Within PET-OMAD-S (machine-learned potential), the (010) surface plane of ordered Hf0.5Ti1.5N [Amm2] (slab thickness = 10.4 Å) is found to have a surface energy per unit area of 2.1 J m⁻².